Simulation summary

Nb3SiC (Cmcm, #63) / r²SCAN / ΔH_f: -0.74 eV/atom
Ta2NbIr3Ga3 (Amm2) / PET-MAD-S 1.6 (machine-learned potential) / ΔH_f: -0.60 eV/atom
TaVPd (P4mm) / WC / near-Fermi-level density of states (DOS, window half-width ≈ 0.2 eV): 0.931 states/eV per atom
NiAgB2F8 (P-3m1) / PBEsol+DMFT / maximum dynamically screened moment of a d shell in the paramagnetic state: 0.994 μB / largest equal-time local magnetic moment of any d shell: 1.004 μB
Cs2LiCrH6 (P-3m1), spins alternating (10-11) planes / ωB97X / maximum local spin moment: 2.949 μB
U2KTe6 (Immm, #71), under uniaxial strain of +0.75% in the [001] direction / GGA-PBEsol / near-Fermi-level density of states (DOS, window half-width ≈ 0.2 eV): 1.677 states/eV per atom / electron spin polarization in an energy window around E_F: 92.40 % / maximum local spin moment: 1.917 μB / total energy per atom referenced to zero strain: 0.168 meV atom⁻¹ / axial stress under uniaxial loading (tensile positive): 0.209 GPa
SnLiH (P21/m, #11) / PET-OMat-S (machine-learned potential) / K_0: 20 GPa
PdMn (P4/mmm, #123), biaxially strained by +3% in the (001) plane / GGA-PBEsol (remark: not the ground state) / magnetic moment: 2.21 Bohr magnetons per atom
Ti3Te4 (R-3), +1% biaxial strain in the (0001) plane / r²SCAN+D3(BJ)-ATM / V/N: 28.2 A^3/atom
CsFeF6 (R-3) / GGA-PBEsol / magnetic moment: 0.38 Bohr magnetons per atom
CdPb4S5 (I4, #79) / LAK / directionally averaged hole effective mass (harmonic mean): 0.500 m_0
CuUKS3 (Cmcm, #63), under uniaxial strain of +1.5% in the [001] direction / AM05 / near-Fermi-level density of states (DOS, window half-width ≈ 0.4 eV): 1.024 states/eV per atom / electron spin polarization in an energy window around E_F: 97.69 % / maximum local spin moment: 1.984 μB
GaV3C (Cmcm, #63), 6 GPa / r²SCAN / near-Fermi-level density of states (DOS, window half-width ≈ 0.2 eV): 0.556 states/eV per atom
Sn3TaSSe7 (P3m1, #156), biaxially strained by +0.5% in the (0001) plane / SCAN / near-Fermi-level density of states (DOS, window half-width ≈ 0.4 eV): 0.211 states/eV per atom
Hg2Cd2MgTe5 (I-4m2, #119), under uniaxial strain of +1% in the [001] direction / r²SCANh / theoretical band gap: 1.05 eV
BaO (P63mc) / GGA-PBEsol / V/N: 23.6 A^3/atom
RbCsAg2Te2 (P-3m1) / GGA-PBEsol / V/N: 34.7 A^3/atom
CdPt5Co4 (P4/mmm, #123) / LDA / V/N: 13.3 A^3/atom
SnZnO2 (Pmmn, #59) / GGA-PBEsol / V/N: 13.6 A^3/atom
NbSeSH (R3m, #160), -4.5% uniaxial deformation along [11-20], cell otherwise fixed / rVV10 (remark: doubtful) / electron effective mass m*: 0.65 m_0
Ta4HfCN4 (R3m, #160) / GGA-PBEsol / density: 14.97 g/cc / mean NN distance: 2.192 Å / a-axis lattice constant: 3.130 Å / Ta-site bond length averaged over the 6 nearest neighbours: 2.204 Å
AgNi3Fe (Cmcm, #63) / PET-OMat-S (machine-learned potential) / K_0: 148 GPa
GaAu2Cd (P63/mmc, #194) / LDA (remark: doubtful: it includes the strain energy of another functional's geometry) / ΔH_f: -0.22 eV/atom
PtVSe3Te (Cm, #8), (100) in-plane biaxial strain of +3%, no out-of-plane cell relaxation / HSE06+D3(BJ) / theoretical band gap: 0.00 eV